Computed values

Al6Sb4Te3 in Cc by r2SCAN+rVV10 => volume 30.3 Å³/atom